First-principles data

Ga6Te5Se, two-dimensional crystal; CHGNet 0.3.0 (machine-learned potential) (remark: doubtful: the cell and its end members may not have kept one structure); mixing enthalpy ΔH_mix with respect to GaSe and GaTe in the same 2D structure: 4.543 meV per atom